Calculated properties

Compound  Space group  System  Functional  Result
ilmenite-type ZnTiO3  R-3, #148  +1% uniaxial strain along [0001]  rigid-ion Morse (force field)  strain energy per atom 0.803 meV/atom; uniaxial stress σ (positive in tension) 2.440 GPa
rutile MoO2  -  +0.75% biaxial strain in the (110) plane  PET-OMat-S (machine-learned potential)  strain energy per atom 2.109 meV/atom; average in-plane stress (tensile positive) 3.752 GPa
Se1 Sn1 Te1  -  nanosheet, +1% biaxial strain in its plane  r2SCAN+rVV10  strain energy per atom 1.280 meV/atom; avg. in-plane σ2D (tension > 0) 0.857 N/m
Ba1 Cu2 Se4 Si1  I222, #23  -0.8% uniaxial strain along [100]  r2SCAN meta-GGA  strain energy per atom 0.359 meV/atom; uniaxial stress σ (positive in tension) -0.575 GPa